Compound & Symmetry & Method & Remark & E$_{form}$ [eV per atom] \\
\hline
AgI4 & C2/m & DFT-LDA & doubtful: it includes the strain energy of another functional's geometry & -0.4 \\